DFT (PBEsol) gives Sr2CaF6 (Immm) (at 15 GPa) an atomic volume of 13.0 A^3/atom. DFT (PBE) gives Y3Ni4Ge6 (P21/m) a unit-cell edge length a of 8.498 angstrom, a length of lattice vector b of 4.201 angstrom, a lattice parameter c of 12.62 angstrom and an interaxial angle β in the conventional cell of 99.70 deg.